Formula	System	Theory	Remark	Distance from the attacked B to the leaving O [Å]	Distance from the attacked B to the molecule's Cl [Å]	Distance from the molecule's Cl to the transferred H [Å]	Distance from the leaving O to the transferred H [Å]
borophosphosilicate glass with three B and two P to 14 Si (modelled as Si28B6P4O75)	reaction B-O + HCl → B-Cl + H-O of one molecule with one B-O bond, at one 1.37 Å bond picked for a low transition state, with the attacked B bonded to 3 O, and the leaving O to 1 B and 1 Si at an angle of 118° to the bond, with the molecule beside it, before it reacts	r2SCAN+rVV10	the glass is a bond-switching model	1.37	4.67	1.33	4.08